First-principles data

DFT (r2SCAN) gives Ba14Au6N3 [P3m1] a computed energy gap including spin-orbit interaction of 0.00 eV. DFT (r2SCAN) predicts that Cs4TlPb3F12 [Im-3m] has a computed energy gap including spin-orbit interaction of 0.00 eV. DFT (r2SCAN) predicts that Nb12Al3Sb [Pmmm] has a computed energy gap including spin-orbit interaction of 0.00 eV. hybrid DFT (HSE06) predicts that Y5PTe4 [I4/mmm] has a computed energy gap including spin-orbit interaction of 0.00 eV.